Computed values

The Cu_Si defect in Ni₆SiSb (P4/mmm, tetragonal) (substituted fraction x = 1/4) was studied in r2SCAN+SOC, where its density of states within about 0.4 eV of the Fermi level equals 0.738 states/eV per atom.
Within DFT (r2SCAN), Co₃RuAg₆Cu₆ (Pm, monoclinic) is found to have a density of states within about 0.4 eV of the Fermi level of 0.482 states/eV per atom, a spin polarisation near the Fermi level of -30.04 % and a largest spin moment on one atom of 2.052 μB.
Within DFT (PBEsol), a neutral Zr vacancy in C15 ZrCo2 (Fd-3m) (24-atom cell) is found to have a density of states within about 0.4 eV of the Fermi level of 1.349 states/eV per atom.
The Se_Te defect (site 2 of 2) in PdTe₂ (Pnma, orthorhombic) (substituted fraction x = 1/16) was studied in DFT (r2SCAN), where its density of states within about 0.4 eV of the Fermi level equals 0.431 states/eV per atom.
A neutral Nb-on-Ti antisite in TiNb2Pt (P42/mmc) (32-atom cell) was studied in AM05, where its density of states within about 0.4 eV of the Fermi level equals 0.924 states/eV per atom.
The Li_Al defect in Pt₂CuAl (P4/mmm, tetragonal) (doped with 25% lithium) was studied in r2SCAN+SOC, where its density of states within about 0.4 eV of the Fermi level equals 0.371 states/eV per atom.
Within DFT (r2SCAN), V₂Pd₂AgAu (C2, monoclinic) (remark: doubtful) is found to have a density of states within about 0.4 eV of the Fermi level of 0.636 states/eV per atom, a spin polarisation near the Fermi level of 8.88 % and a largest spin moment on one atom of 1.903 μB.
Within rVV10, Nb substituting for Pt in PtTe (R-3m) (1 in 14) is found to have a density of states within about 0.4 eV of the Fermi level of 0.518 states/eV per atom.
Within HSEsol, a vanadium-for-W substitution (next to 6 S) in NbW₃S₆Se₂ (Imm2, orthorhombic) (substituted fraction x = 1/6) is found to have a density of states within about 0.4 eV of the Fermi level of 0.240 states/eV per atom.
The Ag_Mo defect in Mo₂GaC MAX phase (doped with 25% silver) was studied in DFT (r2SCAN), where its density of states within about 0.4 eV of the Fermi level equals 0.568 states/eV per atom.
Sc4Ge2Sb (I-42d) was studied in SCAN+rVV10, where its density of states within about 0.4 eV of the Fermi level equals 0.720 states/eV per atom.
Within HSE12s, the In_Te⁰ defect (site 1 of 3) in ordered InTe₀.₃₇₅Se₀.₂₅S₀.₃₇₅ (Cm, monoclinic) (48-atom simulation cell) is found to have a density of states within about 0.4 eV of the Fermi level of 0.276 states/eV per atom.
Within DFT (PBEsol), Ba2SnPbRh2Ge4 (Amm2) is found to have a density of states within about 0.4 eV of the Fermi level of 0.418 states/eV per atom, a shear modulus (Hill average) of 37.62 GPa, a Young's modulus (Hill average) of 97.68 GPa, a highest zone-centre vibration of the computed cell of 219.5 cm⁻¹, an energy of mixing from BaSnRhGe2 and BaPbRhGe2 in the I4mm structure of -0.447 meV/atom and a Poisson's ratio (Hill average) of 0.298.
Within DFT (r2SCAN), the Sb_Ir defect in B2 IrAl (substituted fraction x = 1/16) is found to have a density of states within about 0.4 eV of the Fermi level of 0.330 states/eV per atom.
Within DFT (r2SCAN), the Ta_Y defect (13-fold site) in Y₄Ir₃Au (P4/mmm, tetragonal) (doped with 12.5% tantalum) is found to have a density of states within about 0.4 eV of the Fermi level of 0.560 states/eV per atom.
A neutral B interstitial in ScPtZn (Cmcm) (36-atom cell) was studied in MS-PBEl, where its density of states within about 0.4 eV of the Fermi level equals 0.472 states/eV per atom.
The Ir_Cu defect in L12 AuCu₃ (Pm-3m, cubic) (substituted fraction x = 1/24) was studied in DFT (PBEsol), where its density of states within about 0.4 eV of the Fermi level equals 0.319 states/eV per atom.
The V_Ti⁰ defect (15-fold site) in Ti₃AlO (Cmcm, orthorhombic) (30-atom simulation cell) was studied in DFT (r2SCAN), where its density of states within about 0.4 eV of the Fermi level equals 0.595 states/eV per atom.
Within r2SCAN+SOC, the V_Ir⁰ defect in IrPd₂Zn₅ (I4/mmm, tetragonal) (32-atom simulation cell) is found to have a density of states within about 0.4 eV of the Fermi level of 0.295 states/eV per atom.
TiCoSi (P-62m, hexagonal) was studied in MS-PBEl, where its density of states within about 0.4 eV of the Fermi level equals 0.622 states/eV per atom.
The Bᵢ⁰ defect in LaAu₄Sb (F-43m, cubic) (24-atom simulation cell) was studied in revTPSS, where its density of states within about 0.4 eV of the Fermi level equals 0.388 states/eV per atom.
Ca₂ZnSi (Fm-3m, cubic) was studied in DFT (PBEsol), where its density of states within about 0.4 eV of the Fermi level equals 0.290 states/eV per atom.
The Siᵢ⁰ defect in La₂Rh₃GaSi₄ (P-4m2, tetragonal) (30-atom simulation cell) was studied in DFT-LDA, where its density of states within about 0.4 eV of the Fermi level equals 0.480 states/eV per atom.
Within DFT (r2SCAN), RuCo7Ni4 (P3m1) is found to have a density of states within about 0.4 eV of the Fermi level of 0.875 states/eV per atom, a spin polarisation near the Fermi level of -55.17 % and a largest spin moment on one atom of 2.061 μB.